Pb2CdZnO2S2 (P3m1)
functional: r2SCAN+rVV10
remark: doubtful
hole mass (harmonic mean over directions): 1.188 m_e

monoclinic ordered In<sub>0.4</sub>Al<sub>0.6</sub>N (C2/m), -1% (001) biaxial strain
functional: DFT (PBEsol)
hole mass (harmonic mean over directions): 0.595 m_e
energy relative to the unstrained cell: 2.705 meV/atom
mean in-plane stress, positive in tension: -4.208 GPa

Mo2O2ICl7 (P1), at 2 GPa
functional: HLE17
remark: doubtful
hole mass (harmonic mean over directions): 2.445 m_e

monoclinic Cd<sub>3</sub>PbS<sub>4</sub> (Cm)
functional: r2SCAN meta-GGA
hole mass (harmonic mean over directions): 1.043 m_e
energy relative to the Pm order: -0.720 meV/atom

monoclinic Zr<sub>2</sub>SrBaAs<sub>4</sub>O<sub>16</sub> (C2/m), +2.4% [010]/[001] shear strain
functional: DFT (PBEsol)
remark: doubtful: the differences between the cells may be largely numerical noise or rounding
hole mass (harmonic mean over directions): 3.931 m_e

orthorhombic TiHfMgO<sub>5</sub> (Cmc2<sub>1</sub>)
functional: DFT (PBEsol)
hole mass (harmonic mean over directions): 1.054 m_e

CI3F3Si (C2/m)
functional: r2SCAN+SOC
hole mass (harmonic mean over directions): 2.100 m_e

trigonal Hg<sub>3</sub>Mg<sub>3</sub>Se<sub>2</sub>Te<sub>4</sub> (P3m1)
functional: TASK
hole mass (harmonic mean over directions): 0.236 m_e

orthorhombic HgAu<sub>2</sub>SiSe<sub>4</sub> (Pmn2<sub>1</sub>)
functional: EV93
remark: doubtful
hole mass (harmonic mean over directions): 0.730 m_e

tetragonal SnMgLi<sub>2</sub>S<sub>4</sub> (I-4)
functional: r2SCAN meta-GGA
hole mass (harmonic mean over directions): 0.847 m_e

triclinic C<sub>8</sub>H<sub>9</sub>NOS (P-1), at a pressure of 1.5 GPa
functional: r2SCAN+rVV10
hole mass (harmonic mean over directions): 2.397 m_e

monoclinic Cd<sub>2</sub>SrK<sub>2</sub>Te<sub>4</sub> (C2/m), -1.6% (010) biaxial strain
functional: r2SCAN meta-GGA
remark: doubtful
hole mass (harmonic mean over directions): 0.658 m_e

NaAlO2 (P63/mmc)
functional: PBEsol+D3
hole mass (harmonic mean over directions): 1.019 m_e

Be2HgSSe2 (Cmc21)
functional: r2SCAN meta-GGA
hole mass (harmonic mean over directions): 0.444 m_e

PbFCl-type BaFI
functional: WC
remark: doubtful
hole mass (harmonic mean over directions): 0.855 m_e

chalcopyrite AgAlS2 (I-42d), +4.5% shear strain between [110] and [001]
functional: PBEsol+D3(BJ)
remark: doubtful
hole mass (harmonic mean over directions): 1.221 m_e